First-principles data

compound & system & method & remark & result \\
\hline
reaction of MoOF₄ with HCOOH to form MoO(HCOO)F₃ and HF in the gas phase & - & ωB97M-V//ωB97X-D3(BJ) & this method missed its lab check on transition metals' reaction enthalpies & reaction enthalpy at 298 K 18.4 kJ/mol; Gibbs energy of reaction at 100 °C and 1 bar 26.6 kJ/mol; Gibbs energy of reaction at 200 °C and 1 bar 28.4 kJ/mol; Gibbs energy of reaction at 300 °C and 1 bar 30.1 kJ/mol; Gibbs energy of reaction at 400 °C and 1 bar 31.6 kJ/mol \\
gas-phase reaction SeH2 + H2O → SeH(OH) + H2 & - & CCSD(T)//PBE0-D3(BJ) & not checked against measurements & reaction enthalpy at 298 K 133.5 kJ/mol \\
gas-phase reaction HfCp2Cl2 + SiH(NH2)3 → HfHCp2Cl + SiCl(NH2)3 & second reactant: a molecular model of a hydride on nitride; surface modeled: silicon nitride & PBE0-D3(BJ)//ωB97X-D3(BJ) & not checked against measurements & reaction enthalpy at 298 K 52.4 kJ/mol \\
gas-phase reaction RuF5 → RuF4 + F & - & RPBE//PBE0-D3(BJ) & not checked against measurements & reaction enthalpy at 298 K 288.4 kJ/mol \\